Calculated properties

| crystal | space group | method | result |
|---|---|---|---|
| monoclinic Na2USnCl8 | #10 | r2SCAN+U | nearest neighbours (U–Cl) 2.64 Å; nearest neighbours (Sn–Cl) 2.71 Å; nearest neighbours (Na–Cl) 2.72 Å |
| C16H16N2O5Zn | P-1 | DFT-HSE06 | calculated band gap 4.70 eV |
| hexagonal La2PtTe | #194 | r2SCAN+rVV10 | wavelength (dip in reflectance) 560 nm; reflectance (dip in reflectance) 23 % |
| tetragonal CaFeRhAs2 | #119 | DFT-r2SCAN | nearest neighbours (Fe–As) 2.42 Å; nearest neighbours (Rh–As) 2.42 Å; nearest neighbours (Ca–As) 3.24 Å |
| tetragonal Sc3Ge | #86 | DFT-r2SCAN | net moment 0.37 μB/atom |
| cubic Eu3SbBr3 | #221 | r2SCAN+rVV10 | magnetisation 1.00 T; spin polarisation at Fermi level 100 % |
| monoclinic Zr4CTe5 | #12 | r2SCAN+rVV10 | reflectance (450 nm) 36 %; reflectance (550 nm) 38 %; reflectance (633 nm) 37 %; reflectance (650 nm) 38 % |
| cubic LiNi4Cd | #216 | DFT-r2SCAN | absorption of a small sphere in water (400 to 700 nm) 19 μm²/μm³; absorption of a small sphere in water (700 to 1350 nm) 4.5 μm²/μm³ |
| SnMo6Se8 | R-3 | DFT-r2SCAN | elastic constant (C15) -0.2 GPa |
| monoclinic RbPbSnBr5 | #15 | r2SCAN+rVV10 | nearest neighbours (Sn–Br) 2.75 Å; nearest neighbours (Pb–Br) 2.99 Å; nearest neighbours (Rb–Br) 3.41 Å |
| tetragonal BaHfS3 | #127 | DFT-r2SCAN | electrons per atom (filled shells, Ba 5p) 6.0; band centre from the valence band top (filled shells, Ba 5p) -12.39 eV; electrons per atom (filled shells, Hf 5d) 2.7; electrons per atom (filled shells, S 3p) 4.9; band centre from the valence band top (filled shells, S 3p) -2.22 eV |
| tetragonal MgPd2Au | #123 | DFT-r2SCAN | colour CIELAB (L*) 81; colour CIELAB (a*) 1; colour CIELAB (b*) 1; colour CIELAB (C*) 1 |